Simulation summary

formula	case	method	remark	log10 of the relative uptake rate on W(110) versus SiO₂ at 150 °C	log10 of the relative uptake rate on W(110) versus SiO₂ at 250 °C	log10 of the relative uptake rate on W(110) versus SiO₂ at 350 °C
bare tungsten(110) versus amorphous SiO₂, OH coverage 4.1 nm⁻²	initial uptake of HfCl4 after the inhibitor diethyl disulfide (100 Pa; a layer with a one-molecule gap in each cell wherever it stays), at 10 Pa precursor	transition-state theory on r2SCAN+rVV10 (no better than guessing on published processes)	this method missed its lab check on sticking probabilities; first steps on ideal surfaces, not a film's selectivity; one patch of a glass that a learned potential made; the slab has a lower form; this approach missed its lab check on selectivity; uptake on W(110) is rough	0.0	-0.1	-0.5